With optB88-vdW//rev-vdW-DF2, we obtain for the carbon-depositing step CH3C(C)CHC(C)C* → CH3C(C)CHCC* + C* on the (0001) face of ruthenium (remark: not checked against measurements) a reaction energy with each species adsorbed separately of -0.23 eV.
Calculations on MoO2(CH3)Br* + H* → MoO2Br* + CH4* on Mo(111) with RPBE//rev-vdW-DF2 (remark: this method puts whole depositions too far uphill) yield a reaction energy with each species adsorbed separately of -0.33 eV.